{"compound": "amorphous ZrF4 (a-ZrF4)", "system": "reaction Zr(OCH3)3* + F* → Zr vacancy + ZrF(OCH3)3(g) at a top Zr atom (originally bonded to 6 F), simulation cell with a 1.39 nm² cross-section parallel to the surface", "method": "ωB97M-V//r2SCAN+rVV10", "remark": "not checked against measurements; a state may be metastable; one site of one small amorphous model", "desorption energy of the etch product [eV]": 3.73}
{"compound": "β-ZrF4(100)", "system": "reaction Zr(tfac)4* → Zr vacancy + Zr(tfac)4(g) (tfac = trifluoroacetylacetonate) at a top Zr atom (originally bonded to 6 F), 1.54 nm² cell", "method": "RPBE//r2SCAN+rVV10", "remark": "not checked against measurements; a state may be metastable; crowded by its periodic images", "desorption energy of the etch product [eV]": -2.99}
{"compound": "F-covered bixbyite Y2O3(111) with 3.1 F atoms per nm²", "system": "reaction Y(OCH3)2* + F* → Y vacancy + YF(OCH3)2(g) at a top Y atom (originally bonded to 3 O and 3 F), simulation cell with a 1.94 nm² cross-section parallel to the surface", "method": "RPBE//r2SCAN+rVV10", "remark": "not checked against measurements", "desorption energy of the etch product [eV]": 5.78}
{"compound": "GaF3(01-12) with one added GaF3 unit", "system": "reaction GaI* + 2 F* → GaF2I(g) at the added Ga atom (originally bonded to 6 F), 2.01 nm² cell", "method": "HSE06-D3(BJ)//r2SCAN+rVV10", "remark": "not checked against measurements", "desorption energy of the etch product [eV]": 2.42}
{"compound": "ScF3(100) surface at a six-coordinate site", "system": "reaction Sc(OCH3)* + 2 F* → Sc vacancy + ScF2(OCH3)(g) at a top Sc atom (originally bonded to 6 F), simulation cell with a 1.62 nm² cross-section parallel to the surface", "method": "ωB97M-V//r2SCAN+rVV10", "remark": "not checked against measurements; includes a rearrangement of the surface; the vacancy's form may be peculiar to r2SCAN+rVV10", "desorption energy of the etch product [eV]": 4.81}